Computed values

Formula	Functional	Remark	Reaction energy for separately adsorbed reactants and products [eV]
reaction MoCp2* + O* → Mo(cyclo[CCHCHCHCH])(Cp)* + OH* on Mo(110)	RPBE//rev-vdW-DF2	this method puts whole depositions too far uphill	0.44
RuCl2(CO)3* → RuCl2(CO)2* + CO* on Ru(0001)	optB88-vdW//rev-vdW-DF2	this method puts whole depositions too far uphill	-0.64